formula  space group  functional  alloy formation enthalpy from the I-4 parent compounds CuTlSn2P4 and AgTlSn2P4 [meV atom⁻¹]
monoclinic Sn4Tl2AgCuP8  C2, #5  DFT-PBEsol  3.866